DFT results

* intermetallic Ti4In9Hg (space group Pm, No. 6), far configuration: DFT (r2SCAN) minimum distance between the two mercury atoms 4.851 angstrom
* Hg2Sb12Se7Te14 (space group P1, No. 1), two dopants in close proximity: rVV10 minimum distance between the two mercury atoms 4.329 angstrom